Calculated properties

r2SCAN predicts that a fluorine-on-oxygen substitution (F_O) in zinc oxide (charge +1, C3v symmetry, atom: the defect's F, with 4 Zn as neighbours) has a highest local vibrational mode (LVM) frequency with only this atom allowed to move of 254 cm⁻¹, an Einstein wavenumber along the intermediate principal axis (all other atoms fixed) of 252 cm⁻¹ and an Einstein wavenumber along the softest principal axis (all other atoms fixed) of 244 cm⁻¹.
r2SCAN ΔSCF on HSE06 geometries gives an O atom (bonded to 2 Si at 1.61 to 1.68 Å with an angle of 131°; 3.1 Å from the defect's centre; 1.4 Å into the amorphous SiO2 from the interface) at a Si dangling bond (backed by three Si, a centre of the Pb family) (charge -1; 0.7 Å into the Si from the interface) in a stack of SiO2 on Si(001) under 1.5% biaxial tension (remark: atoms' shifts narrowly missed their lab check; one small model of the interface) a change in the same atom's O 1s binding energy on introducing the defect of -0.70 eV.